First-principles data

CsVSe3 (cesium vanadium selenide) (C222_1, #20) by DFT-r2SCAN → average volume per atom 29.2 Å³/atom
Hf3NbC2N2 (Pmm2, #25) by optB88-vdW → average volume per atom 11.9 Å³/atom